| Crystal | Symmetry | System | Method | Remark | EA [eV] | experiment |
|---|---|---|---|---|---|---|
| polar orthorhombic HfO₂ | Pca2₁ | (110) slab, terminated by 2 O over O, from the bulk band edges | r²SCAN | - | 1.38 | HfO2 (phase not stated): electron affinity 2.7 eV |
| Mo3Se4S2 | P3m1 | (0001) surface, ending in Se over Mo, Se, Se, Mo, Se and S, from the bulk band edges | HSE | - | 4.63 | - |
| Ir2 S4 Zn1 | Fd-3m | (110) slab, terminated by ZnIrS₂ over S, from the bulk band edges | HSE | - | 3.82 | - |
| Ag1 Cl1 O4 Pb4 | P4/n | (101) slab, terminated by Pb over Pb, from the bulk band edges | HSE | - | 2.24 | - |
| K2 Te3 | Pnma | (201) slab, terminated by 2 Te over Te, from the bulk band edges | HSE | - | 3.36 | - |
| Bi2 O6 Sr1 | P6₃/mcm | (10-10) slab, terminated by half a plane of SrO₂ over Bi, from the bulk band edges | HSE | - | 5.71 | - |
| topaz (Al₂SiO₄F₂) | - | (100) slab, terminated by half a plane of O₂F₄ over 2 Al, from the bulk band edges | r²SCAN | - | 3.63 | - |
| Ag1 F6 Mg1 Ni1 | C2/c | (001) slab, terminated by half a plane of Ag over 3 F, from the bulk band edges | HSE | - | 6.69 | - |
| F14 Sr4 Zn3 | P-62m | (10-10) slab, terminated by F over Sr₂ZnF₄, from the bulk band edges | r²SCAN | - | 1.86 | - |
| Ag1 Se3 Sr1 Y1 | Cmcm | (011) slab, terminated by Ag over Se, from the bulk band edges | r²SCAN+rVV10 | - | 3.79 | - |
| C₂₂H₂₄CuN₄O₄ | P-1 | (111) slab, terminated by half a plane of H over half a plane of H and H, from the bulk band edges | r²SCAN+rVV10 | - | 3.69 | - |
| Cu₂C₃N₃H₅I₂ | P-1 | (102) slab, terminated by H over CN, from the bulk band edges | r²SCAN+rVV10 | - | 2.73 | - |
| ullmannite-type IrSbSe | P2₁3 | (100) slab, terminated by SbSe over 2 Ir, from the bulk band edges | HSE | - | 3.86 | - |
| Hg2Cd3SeS4 | I-4m2 | (001) surface, ending in half a plane of Hg over Se, from the bulk band edges | HSE | - | 4.72 | - |
| La2 Mn2 O3 Se2 | I4/mmm | (101) slab, terminated by half a plane of MnO over La, from the bulk band edges | r²SCAN | - | 1.81 | - |
| Ge2 O1 S6 Sr2 Zn1 | P-42₁m | (100) slab, terminated by S over Sr, from the bulk band edges | HSE | - | 3.94 | - |
| As1 Bi1 Ni1 O5 | P-1 | (12-1) slab, terminated by O (out of 3 O) over Ni, BiO, As, O, 2 O (out of 3 O) and 3 O, from the bulk band edges | r²SCAN+U | - | 2.57 | - |
| SrCaMgSbP | Cmc21 | (100) surface, ending in SrCaMgSbP over SrCaMgSbP, from the bulk band edges | HSE | - | 2.47 | - |
| Ag2GaAlO4 | P-3m1 | (10-10) surface, ending in AgO2 over GaAl, from the bulk band edges | HSE | - | 4.01 | - |
| Ba1 Ga2 O4 | Cmc2₁ | (110) slab, terminated by GaO₂ over Ba, from the bulk band edges | r²SCAN | - | 3.31 | - |
| Ca4 Ge1 N4 | P2₁/c | (001) slab, terminated by Ca over N, from the bulk band edges | HSE | - | 0.13 | - |
| Ga2 Mg1 N4 Sn1 | I-42m | (110) slab, terminated by MgSnN₂ over Ga₂N₂, from the bulk band edges | HSE | - | 3.16 | - |
| MnFeTe2 | P-4m2 | (001) surface, ending in Te over MnFe, from the bulk band edges | HSE | - | 3.97 | - |
| As4 Cd1 Ga4 S1 | R3m | (11-20) slab, terminated by As4 Cd1 Ga4 S1 over As4 Cd1 Ga4 S1, from the bulk band edges | r²SCAN | - | 4.30 | - |
| K1 O8 W2 Y1 | C2/c | (110) slab, terminated by O over 2 O, from the bulk band edges | HSE | - | 2.86 | - |
| C₂₄H₂₈Nd₂O₂₆ | P-1 | (001) slab, terminated by O over H and HO, from the bulk band edges | HSE | 4f levels left out | 3.03 | - |
| N2 Si1 Sr1 | P2₁/c | (100) slab, terminated by Sr over 2 N, from the bulk band edges | HSE | - | -1.40 | - |
| O3 Pb1 Ti1 | P2₁/m | (001) slab, terminated by O over O and Pb, from the bulk band edges | r²SCAN | - | 2.10 | - |
| MgCl2·H2O | Pnma | (100) surface, ending in Cl over H, from the bulk band edges | HSE | - | 1.45 | - |
| Ba2YMoO6 | P-1 | (1-10) surface, ending in O over YMoO2, from the bulk band edges | r²SCAN+U | - | 3.15 | - |
| Au1 K3 O1 | Pm-3m | (210) slab, terminated by half a plane of KAu over K₂O, from the bulk band edges | r²SCAN+rVV10 | - | 1.95 | - |
| hexagonal BaAl₂O₄ | P6₃ | (10-11) slab, terminated by O over 2 O, from the bulk band edges | r²SCAN | - | 1.40 | - |